Calculated properties

Formula	Space group	Case	Functional	Photon energy at α = 1 × 10⁴ cm⁻¹ [eV]
Ca2BiCl	R-3m	gap: HSE06, wavelength: 589, thickness: 500	r2SCAN+rVV10 with independent particles and HSE06's gap, where absorption reaches 1 per μm	1.10